| compound | system | method | remark | on-site IFC along the stiffest principal axis (rest of the lattice fixed) [eV/Å²] | self-force constant along the middle principal axis with the rest of the lattice frozen [eV/Å²] | on-site IFC (softest axis, other atoms fixed) [eV/Å²] |
|---|---|---|---|---|---|---|
| aluminum nitride (AlN) | complex of substitutional Ga on the Al site and a N self-interstitial, charge +3, C1 symmetry, atom: the defect's N, with 1 N and 1 Al as neighbours | r2SCAN | the structure may be metastable in r2SCAN | 115.7 | 4.82 | 4.20 |